Q: What does DFT-PBE give for the (0001) facet of Pb3Ba (R-3m, no. 166) (14.2-Å-thick slab) (remark: doubtful: it includes the strain energy of another functional's geometry)?
A: The surface energy per unit area is 0.3 J/m^2.

Q: What does BKS (force field) give for the (001) surface of α-cristobalite SiO2 (P41212) (7.0 Å film)?
A: The surface energy per unit area is 3.1 J/m^2.
When SiO2 (amorphous, fused silica) is measured, the mean surface energy is 0.3 J/m² (approximate, solid-vapour).

Q: What does RPBE give for the (010) facet of GaIn2PAs2 (Cm, no. 8) (4.2-Å-thick slab) (remark: doubtful: it includes the strain energy of another functional's geometry)?
A: The surface energy per unit area is 0.3 J/m^2.

Task: estimate the DFT-PBEsol result for the (010) facet of VScGe2Si2 (Amm2, no. 38) (3.6-Å-thick slab).
Answer: surface energy per unit area 1.7 J/m^2

Q: What does r²SCAN+D3(BJ) give for the (100) facet of Be2CaGe2 (P4/nmm, no. 129) (6.0-Å-thick slab) (remark: doubtful: it includes the strain energy of another functional's geometry)?
A: The surface energy per unit area is 1.2 J/m^2.

Task: estimate the DFT-PBEsol result for the (010) facet of fergusonite yttrium niobate (C2/c, no. 15) (5.5-Å-thick slab).
Answer: surface energy per unit area 1.3 J/m^2

Q: What does CHGNet 0.3.0 (machine-learned potential) give for the (001) facet of VCa2N3 (C2/c, no. 15) (5.7-Å-thick slab)?
A: The surface energy per unit area is 0.6 J/m^2.

Task: estimate the PET-OMat-S+D3(BJ) (machine-learned potential) result for the (001) facet of zirconium titanate (P2/c, no. 13) (5.2-Å-thick slab).
Answer: surface energy per unit area 1.2 J/m^2

Q: What does DFT-PBEsol give for the (10-10) surface of Ni3C (R-3c) (6.5 Å film)?
A: The surface energy per unit area is 2.5 J/m^2.

Task: estimate the SevenNet-l3i5 (machine-learned potential) result for the (110) surface of Co2GaAl (P4/mmm) (6.1 Å film).
Answer: surface energy per unit area 1.6 J/m^2

Q: What does DFT-PBE give for the (100) facet of NiPdGeSi (Pmn2_1, no. 31) (10.0-Å-thick slab)?
A: The surface energy per unit area is 1.3 J/m^2.

Task: estimate the DFT (r2SCAN) result for the (111) facet of L12 Cu3Au (8.6-Å-thick slab).
Answer: surface energy per unit area 1.3 J/m^2

Q: What does DFT (r2SCAN) give for the (11-20) surface of BaSn5 (P6/mmm) (5.3 Å film)?
A: The surface energy per unit area is 0.3 J/m^2.

Q: What does DFT (r2SCAN) give for the (001) facet of HfGa2-type Al2Ti (6.0-Å-thick slab) (remark: doubtful: it includes the strain energy of another functional's geometry)?
A: The surface energy per unit area is 1.7 J/m^2.

Task: estimate the DFT (LDA) result for the (101) surface of YOCl (P4/nmm) (6.6 Å film).
Answer: surface energy per unit area 1.1 J/m^2

Task: estimate the DFT-PBEsol result for the (010) facet of TiRuHfN3 (Imm2, no. 44) (4.1-Å-thick slab).
Answer: surface energy per unit area 1.6 J/m^2